Computed values

Formula	Space group	System	Method	Remark	Result
VTiCN	R3m	-	PBEsol	-	lattice constant a 2.943 Å; lattice parameter c 14.49 Å
trigonal Zr6C5N	P-31m	-	PBEsol	-	bulk modulus B 237 GPa
rhombohedral Y2O3	R-3c	neutral Y-site vacancy, oxygen-rich, 30 atoms/cell	PBE	-	formation energy E_f 4.1 eV
monoclinic ZnSnO3	C2/m	-	PBE	doubtful	harmonic average of the effective mass of holes over crystal directions 3.106 mₑ
MoAg	P21/m	(010) surface, 10.2 Å film	MACE-MPA-0 (machine-learned potential)	-	surface energy per unit area 1.6 J/m2
NbWO4	-	(010) film, about 11 Å thick ({110} on the underlying tetragonal axes)	PBE	-	average DOS within approximately ±0.2 eV of the Fermi level 0.479 states/eV per atom
tetragonal HgCdSTe	P-4m2	As substitutional on S, site fraction 1/8	r²SCAN	-	lattice constant a 4.395 Å; lattice parameter c 12.59 Å; mean distance between the dopant and its 4 nearest neighbours 2.582 Å; relative change in volume per atom 0.278 %
Ge2HfN4	Cc	C substituting for N (site 4 of 4), 1 in 16	PBEsol	-	total spin magnetic moment of the cell 1 μB; largest on-site spin moment 0.317 μB